First-principles data

Formula; Method; Remark; log₁₀ of the forward rate constant k_f (s⁻¹) at 200 °C; log₁₀ of the forward rate constant k_f (s⁻¹) at 300 °C; log₁₀ of the forward rate constant k_f (s⁻¹) at 400 °C
*Al(CH3)3F → *Al(CH3)3 + *F over Ru(0001); harmonic transition-state theory on RPBE//rev-vdW-DF2; "a bond is so stretched that an adsorbate may be little more than its pieces; a pose with a barely broken bond is lower; only an estimate, as no saddle converged"; -2.0; 0.8; 2.8